Simulation summary

Task: estimate the r2SCAN+SOC result for a neutral Nb vacancy in NbCrN (space group P4/nmm) (24-atom cell, from the pure elements).
Answer: E_form 3.17 eV

Task: estimate the DFT (PBEsol) result for a neutral Y-site vacancy in MgY2AlN (space group P4/mmm) (30-atom cell, from the pure elements).
Answer: E_form 3.82 eV

Task: estimate the DFT (PBEsol) result for a neutral Sr-site vacancy in SrIrRh2Ga4 (space group R-3m) (32-atom cell, from the pure elements).
Answer: E_form 3.08 eV

Task: estimate the DFT (r2SCAN) result for neutral antisite Ti on the Ge sublattice (site 2 of 2) in ordered Hf0.5Ti0.5GeO4 (space group Cm) (36-atom cell, from the pure elements).
Answer: E_form -4.78 eV

Q: What does DFT (PBEsol) give for a neutral Ta interstitial in Sr2TaO4 (space group I4/mmm) (35-atom cell, from the pure elements) (remark: doubtful)?
A: The E_form is 6.15 eV.

Task: estimate the hybrid DFT (HSE06) result for neutral antisite Zn on the Cd sublattice in ordered Cd0.5Hg0.25Zn0.25S (space group Pmm2) (32-atom cell, from the pure elements) (remark: doubtful: it includes the strain energy of another functional's geometry).
Answer: E_form -0.33 eV

Q: What does PET-OMAD-S+D3(BJ) (machine-learned potential) give for a neutral Te vacancy in HfTeSe4 (space group C2/m) (36-atom cell, from the pure elements) (remark: doubtful: the cell, or its vacuum, may be too small for this result)?
A: The E_form is 1.15 eV.

Task: estimate the DFT (r2SCAN) result for a neutral Co-site vacancy in CoCuO3 (space group R-3) (40-atom cell, from the pure elements) (remark: doubtful: the cells may be in different spin or electronic states, so their differences needn't come from the stated change).
Answer: E_form 3.85 eV

Task: estimate the hybrid DFT (HSE06) result for a neutral F-site vacancy (2-fold site) in CsRbTeF6 (space group P3) (27-atom cell, from the pure elements).
Answer: E_form 4.01 eV

Q: What does DFT (r2SCAN) give for a neutral Zn-site vacancy in Ba2ZnO2Cl2 (space group C2/m) (28-atom cell, from the pure elements)?
A: The E_form is 5.28 eV.

Task: estimate the DFT (PBEsol) result for a neutral Cs vacancy in CsPO3 (space group Pnma) (40-atom cell, from the pure elements) (remark: doubtful: the cell isn't fully relaxed).
Answer: E_form 5.37 eV

Q: What does optPBE-vdW give for a neutral In interstitial in In7Te (space group Fm-3m) (32-atom cell, Te-rich) (remark: doubtful: it includes the strain energy of another functional's geometry)?
A: The E_form is 1.40 eV.